DFT (PBEsol) gives SiSe$_{2}$O$_{6}$ (space group P2$_{1}$/c) a low-frequency dielectric constant of 8.0.

HSE06+BSE predicts that CsCdInBr$_{2}$Cl$_{4}$ (space group C2) has an electron–hole binding energy of the lowest direct excitonic state of 1.333 eV, a lowest bright exciton energy of 3.459 eV and a 589 nm refractive index with excitonic contributions included of 1.891.

DFT (r2SCAN) predicts that CaWO4 (space group P2/c) has a formation enthalpy of -2.85 eV per atom. In experiments on CaWO4 (I41/a), the formation enthalpy is -387 kcal/mol (298 K).

DFT (PBEsol) gives Mg$_{2}$Hg$_{2}$S$_{3}$Se (space group R3m) (-3% biaxial strain in the (11-20) plane, other dimensions held) a computed direct band gap of 0.263 eV.